Calculated properties

According to harmonic transition-state theory on rev-vdW-DF2, the reaction Zr(CH3)Cp2* → ZrCp2* + CH3* on Si-terminated ZrSi2(021) (axes c < a < b) (remark: this method missed its lab check on barriers) has a log10 of the forward rate constant in s⁻¹ at 200 °C of 6.5, a log10 of the forward rate constant in s⁻¹ at 300 °C of 7.6, a log10 of the forward rate constant in s⁻¹ at 400 °C of 8.4 and a log₁₀(k_−1/s⁻¹), reverse step, per site with θ = 1 for each reacting adsorbate, T = 300 °C of -2.7.